We ran PBEsol on the band of the antisymmetric Si-Cl stretch of Cl bonded to Si (one mode per cell) at the reacting site after the step SiH2Cl2(g) → SiHCl2* + H* (at the two atoms of one dimer (bare Si and bare Ge)) on bare Si(001)-2×1 (lateral cell size 2.4 nm²) (remark: the product may have lower forms) and found that its vibrational frequency in the harmonic approximation is 560 cm-1.
When the band of the antisymmetric deformation of CH3 bonded to C (4 modes per cell) at the reacting site after the step O-H* + Hf(MeCp)2Me(OMe) → O-Hf(MeCp)2(OMe)* + CH4 on α-cristobalite SiO2(101) with 4.9 single silanols per nm² (1.6 nm² cell) is calculated with PBEsol (remark: such values missed their lab check in r2SCAN+rVV10; the product may have lower forms), the harmonic vibrational frequency (intensity-weighted average) is 1416 cm-1.
We ran r²SCAN+rVV10 on the band of the C-H stretch of CH3 bonded to N (the lower in wavenumber of 2 such; 2 modes per cell) at the reacting site after the step N-H* + SiMe2(NMe2)2 → N-SiMe2(NMe2)* + HNMe2 on β-phase Si$_{3}$N$_{4}$ (0001) surface with areal densities of 6.0 NH$_{2}$/nm² and 6.0 NH/nm² (lateral cell size 1.5 nm²) (remark: such values missed their lab check in r2SCAN+rVV10; the product may have lower forms) and found that its harmonic vibrational frequency (intensity-weighted average) is 2925 cm-1, its 0→1 transition wavenumber (Morse oscillator estimate) is 2791 cm-1 and its harmonic wavenumber with deuterium substituted for hydrogen is 2109 cm-1.